Simulation summary

[r²SCAN, of the electrons alone, at long wavelengths] orthorhombic GeI₃Na (Cmc2₁): birefringence = 0.261, refractive index = 2.387